Calculated properties

non-crystalline InGaZnO$_4$, Ga atom (bonded to 4 O; to 5 O without the defect; 2.31 Å from the defect) at interstitial H (charge -1; as a hydroxyl; nearest metals Ga at 2.3 Å, Ga at 2.5 Å, Zn at 2.8 Å, In at 2.9 Å and In at 3.0 Å) / HSE06 on r²SCAN geometries (remark: such values missed their lab check; a learned potential made the glass; it may ionize in a larger cell; metals trap two of the electrons, and in HSE06 such forms are almost never as stable as charge +1; includes a lasting rearrangement of the glass) / ⁷¹Ga QCC (C_Q) 19.5 MHz
non-crystalline Ga$_2$O$_3$, Ga atom (with a share of the trapped electrons; neighbours O at 1.87, 1.91 and 1.95 Å; nearest metal Ga at 2.52 Å; 1.26 Å from the defect) at an O vacancy (charge 0; the missing O was bonded to 3 Ga; nearest metals Ga at 1.3 Å, Ga at 1.7 Å, Ga at 2.4 Å, Ga at 3.3 Å and Ga at 3.7 Å) / r²SCAN (remark: such values missed their lab check; a learned potential made the glass; the sign means little, as η is near 1) / ⁷¹Ga QCC (C_Q) 25.0 MHz / η (EFG) 0.93